Computed values

compound & space group & case & theory & remark & result \\
\hline
titanium iron silicide (TiFe4Si3) & P4/mmm & conduction-band electrons & HSE06+SOC & - & peak thermoelectric power factor per relaxation time at 300 K 39 ×10¹⁰ W/(m K² s); peak thermoelectric power factor per relaxation time at 600 K 62 ×10¹⁰ W/(m K² s); peak thermoelectric power factor per relaxation time at 900 K 68 ×10¹⁰ W/(m K² s) \\
perovskite strontium tantalum oxynitride & - & conduction-band electrons & HSE06+SOC & - & peak thermoelectric power factor per relaxation time at 300 K 20 ×10¹⁰ W/(m K² s); peak thermoelectric power factor per relaxation time at 600 K 55 ×10¹⁰ W/(m K² s); peak thermoelectric power factor per relaxation time at 900 K 92 ×10¹⁰ W/(m K² s) \\
strontium gallate & P21/c & hole carriers & HSE06 hybrid DFT & The holes are so heavy that they may hop rather than move in bands, which the calculation assumes & peak thermoelectric power factor per relaxation time at 600 K 5.5 ×10¹⁰ W/(m K² s); peak thermoelectric power factor per relaxation time at 900 K 5.8 ×10¹⁰ W/(m K² s) \\
calcium lutetium oxide (CaLu2O4) & Fd-3m & hole carriers & HSE06+SOC & - & peak thermoelectric power factor per relaxation time at 900 K 60 ×10¹⁰ W/(m K² s) \\
Cd2SnSiAs4 & I-42m & electrons & HSE06+SOC & - & maximum power factor divided by relaxation time at 300 K with a Seebeck coefficient magnitude of at least 100 μV/K 0.61 ×10¹⁰ W/(m K² s); maximum power factor divided by relaxation time at 600 K with a Seebeck coefficient magnitude of at least 100 μV/K 12 ×10¹⁰ W/(m K² s) \\
W2MoTe4Se2 & P3m1 & hole carriers & HSE06+SOC & - & maximum power factor divided by relaxation time at 900 K with a Seebeck coefficient magnitude of at least 100 μV/K 5.6 ×10¹⁰ W/(m K² s) \\
Ge(SeO3)2 & P21/c & hole carriers & HSE06+SOC & The holes are so heavy that they may hop rather than move in bands, which the calculation assumes & peak thermoelectric power factor per relaxation time at 300 K 13 ×10¹⁰ W/(m K² s); peak thermoelectric power factor per relaxation time at 600 K 15 ×10¹⁰ W/(m K² s); peak thermoelectric power factor per relaxation time at 900 K 14 ×10¹⁰ W/(m K² s) \\
La2SnO2S3 & Pnma & hole carriers & r²SCAN+SOC & - & maximum power factor divided by relaxation time at 300 K with a Seebeck coefficient magnitude of at least 100 μV/K 5.4 ×10¹⁰ W/(m K² s) \\
SZO & Cmcm & hole carriers & HSE06+SOC & - & peak thermoelectric power factor per relaxation time at 900 K 55 ×10¹⁰ W/(m K² s) \\
ZnTe & P63mc & electrons & r²SCAN+SOC & - & maximum power factor divided by relaxation time at 300 K with a Seebeck coefficient magnitude of at least 100 μV/K 1.3 ×10¹⁰ W/(m K² s) \\
4H-ZnSe & P63mc & holes & HSE06+SOC & - & peak thermoelectric power factor per relaxation time at 900 K 27 ×10¹⁰ W/(m K² s) \\
tungsten disulphide & P-6m2 & hole carriers & HSE06+SOC & - & maximum power factor divided by relaxation time at 300 K with a Seebeck coefficient magnitude of at least 100 μV/K 2.8 ×10¹⁰ W/(m K² s); maximum power factor divided by relaxation time at 600 K with a Seebeck coefficient magnitude of at least 100 μV/K 11 ×10¹⁰ W/(m K² s) \\